DFT results

We ran BEEF-vdW on rev-vdW-DF2 geometries on an ordered monolayer of the thiol C6H5F9S (R-SH → RS* + ½ H2, R = 1H,1H,2H,2H-perfluorohexyl) on bare Al(111) (2.42 molecules per nm², 1 per cell) (remark: not checked against measurements; a thicker slab binds a little more weakly) and found that its reaction energy per molecule (from the uncoated surface and the gas, negative if favourable) is -1.44 eV.
When an ordered monolayer of the thiol C12H10S (R-SH → RS* + ½ H2, R = biphenyl-4-yl) on (111) face of bare rhodium (packing density 3.22 molecules/nm², 1 per supercell) is calculated with rev-vdW-DF2 (remark: not checked against measurements), the reaction energy per molecule (from the uncoated surface and the gas, negative if favourable) is -2.61 eV, the reaction energy per area (from the uncoated surface and the gas, negative if favourable) is -8.4 eV/nm² and the work function of the uncoated surface is 5.46 eV.
We ran optB88-vdW on rev-vdW-DF2 geometries on an ordered monolayer of the phosphonic acid C11H23O3P (R-PO(OH)2 → RPO3H* + H*, R = undec-10-enyl, H* on a surface anion) on bare m-ZrO₂(1̄11) surface (packing density 4.51 molecules/nm², 2 per supercell) (remark: not checked against measurements; a proton has passed between the heads, so the equation gives their average form) and found that its reaction energy per molecule (from the uncoated surface and the gas, negative if favourable) is -3.61 eV.
We ran BEEF-vdW on rev-vdW-DF2 geometries on an ordered monolayer of the carboxylic acid C19H38O2 (R-COOH → RCOO* + ½ H2, R = octadecyl) on bare ZrN(100) (3.18 molecules per nm², 1 per cell) (remark: not checked against measurements) and found that its reaction energy per molecule (from the uncoated surface and the gas, negative if favourable) is -3.79 eV and its work function of the uncoated surface is 2.71 eV.
When an ordered monolayer of the alcohol C4H10O (R-OH → RO* + H*, R = butyl, H* on a surface anion) on bare α-Al2O3(1-102) (4.11 molecules per nm², 1 per cell) is calculated with optB88-vdW on rev-vdW-DF2 geometries (remark: not checked against measurements), the reaction energy per molecule (from the uncoated surface and the gas, negative if favourable) is -2.25 eV.
When an ordered monolayer of the carboxylic acid C19H38O2 (R-COOH → RCOO* + ½ H2, R = octadecyl) on bare WC(0001), ending in W (3.9 molecules per nm², 2 per cell) is calculated with optB88-vdW on rev-vdW-DF2 geometries (remark: not checked against measurements; a carboxylate has bent over, and binds through its carbon too), the reaction energy per molecule (from the uncoated surface and the gas, negative if favourable) is -4.07 eV.
We ran BEEF-vdW on rev-vdW-DF2 geometries on an ordered monolayer of the phosphonic acid C8H19O3P (R-PO(OH)2 → RPO3H* + ½ H2, R = octyl) on bare Pd(111) (3.81 molecules per nm², 1 per cell) (remark: not checked against measurements; r2SCAN+rVV10's magnetism here may be an artefact; without spin, though the layer may be magnetic) and found that its reaction energy per molecule (from the uncoated surface and the gas, negative if favourable) is -0.96 eV.
When an ordered monolayer of the alcohol C4H10O (R-OH → RO* + H*, R = butyl, H* on a surface anion) on unmodified GaN (101̄0) surface (packing density 3.04 molecules/nm², 1 per supercell) is calculated with BEEF-vdW on rev-vdW-DF2 geometries (remark: not checked against measurements), the reaction energy per molecule (from the uncoated surface and the gas, negative if favourable) is -2.57 eV.